Simulation summary

Q: What does EV93 give for AlLaF6 (space group Fm-3m) (under uniaxial strain of +1% in the [110] direction) (remark: doubtful)?
A: The hole mass (harmonic mean over directions) is 5.818 m_e.

Task: estimate the r²SCAN+D3(BJ) result for C4H5N3O2 (space group P1).
Answer: hole mass (harmonic mean over directions) 1.592 m_e

Task: estimate the r²SCAN result for LiCsTeBr4Cl2 (space group C2) (under 2 GPa) (remark: doubtful: two programs disagree under PBEsol).
Answer: hole mass (harmonic mean over directions) 4.777 m_e

Q: What does PBEsol give for ordered ZnS0.5Se0.5 (space group R3m) (under 4.5 GPa)?
A: The hole mass (harmonic mean over directions) is 0.289 m_e.

Q: What does r²SCAN give for LuSeO3F (space group P-1) (-1.5% (001) biaxial strain, out-of-plane dimension fixed)?
A: The hole mass (harmonic mean over directions) is 1.948 m_e, the energy relative to the unstrained cell is 4.386 meV/atom and the mean in-plane stress, positive in tension is -2.411 GPa.

Task: estimate the r²SCAN+D3(BJ) result for IBr3 (space group P-1).
Answer: hole mass (harmonic mean over directions) 1.780 m_e

Q: What does r²SCAN+D3(BJ) give for C2N2Te (space group Cmce) (under 3 GPa)?
A: The hole mass (harmonic mean over directions) is 0.953 m_e.

Q: What does r²SCAN give for SrLa2SnO6 (space group R3) (+1% biaxial strain in the (0001) plane)?
A: The hole mass (harmonic mean over directions) is 1.608 m_e, the energy relative to the unstrained cell is 2.181 meV/atom and the mean in-plane stress, positive in tension is 2.359 GPa.

Task: estimate the HSE06+D3 result for NbCl5 (space group P63/mmc) (remark: doubtful).
Answer: hole mass (harmonic mean over directions) 4.984 m_e

Task: estimate the PBEsol result for Au2Ba4AsP (space group P2/m) (remark: doubtful).
Answer: hole mass (harmonic mean over directions) 0.772 m_e

Q: What does HSEsol give for SnMnF6 (space group P-1) (remark: doubtful)?
A: The hole mass (harmonic mean over directions) is 2.187 m_e.

Q: What does rVV10 give for C4H12Br4FeP (space group F-43m) (at 2 GPa)?
A: The hole mass (harmonic mean over directions) is 0.854 m_e and the largest spin moment on one atom is 3.640 μB.

Q: What does LDA give for CsSrCO3F (space group P-6m2) (-3% biaxial strain in the (11-20) plane, other dimensions held) (remark: doubtful)?
A: The hole mass (harmonic mean over directions) is 1.931 m_e.

Task: estimate the r²SCAN result for TiSi3O8 (space group P2/m) (under biaxial strain of +1% in the (001) plane).
Answer: hole mass (harmonic mean over directions) 1.506 m_e, energy relative to the unstrained cell 2.523 meV/atom and mean in-plane stress, positive in tension 5.144 GPa

Task: estimate the r²SCAN+D3(BJ) result for W2SnO8 (space group P-3m1).
Answer: hole mass (harmonic mean over directions) 2.994 m_e

Task: estimate the PBEsol result for SbIn3Te6 (space group P21/m).
Answer: hole mass (harmonic mean over directions) 0.549 m_e

Task: estimate the HSE06 result for Na2K2PoS (space group P4/nmm) (remark: doubtful).
Answer: hole mass (harmonic mean over directions) 0.655 m_e

Task: estimate the mBEEF result for Sn3Ca4O10 (space group I4/mmm).
Answer: hole mass (harmonic mean over directions) 1.297 m_e

Task: estimate the PBEsol+D3 result for Rb2MgHgF6 (space group Fm-3m) (remark: doubtful).
Answer: hole mass (harmonic mean over directions) 3.918 m_e

Task: estimate the SCAN+rVV10 result for SnNa2Cl4 (space group Cmmm).
Answer: hole mass (harmonic mean over directions) 1.567 m_e

Q: What does PBEsol give for BeLi2SiTe4 (space group P1)?
A: The hole mass (harmonic mean over directions) is 0.602 m_e.

Task: estimate the r²SCAN result for C16H16N2Te4 (space group P-1) (remark: doubtful).
Answer: hole mass (harmonic mean over directions) 1.629 m_e

Q: What does MS2 give for Nb2Pb3O8 (space group R-3m)?
A: The hole mass (harmonic mean over directions) is 0.898 m_e.

Q: What does PBEsol give for SrBa2I6 (space group P-62m)?
A: The hole mass (harmonic mean over directions) is 0.790 m_e, the shear modulus (Hill average) is 11.86 GPa, the Young's modulus (Hill average) is 31.01 GPa, the elastic constant C11 is 42.98 GPa and the elastic constant C12 is 22.72 GPa.

Q: What does rSCAN give for α-V2O5 (space group Pmmn) (sheared by +3% between the [001] and [010] axes)?
A: The hole mass (harmonic mean over directions) is 2.504 m_e.

Q: What does LDA give for BaSrHfS4 (space group Cmmm) (+1% biaxial strain in the (001) plane) (remark: doubtful)?
A: The hole mass (harmonic mean over directions) is 0.834 m_e.

Task: estimate the mBEEF result for NbKN2 (space group Fd-3m) (remark: doubtful).
Answer: hole mass (harmonic mean over directions) 0.544 m_e

Q: What does r²SCAN+D4 give for C16H6S6 (space group C2/c) (at 1 GPa)?
A: The hole mass (harmonic mean over directions) is 1.136 m_e.

Q: What does TASK give for C18H15BrF3NO (space group P1) (remark: doubtful)?
A: The hole mass (harmonic mean over directions) is 4.657 m_e.

Task: estimate the r²SCAN result for Li2MgSiS4 (space group Aem2) (remark: doubtful: the gap is so narrow that the bands may be inverted).
Answer: hole mass (harmonic mean over directions) 1.108 m_e

Task: estimate the LDA result for SnLi8GeO8 (space group Amm2).
Answer: hole mass (harmonic mean over directions) 1.530 m_e

Task: estimate the AK13 result for orthorhombic-I HfO2 (sheared by +1.5% between the [001] and [010] axes).
Answer: hole mass (harmonic mean over directions) 2.498 m_e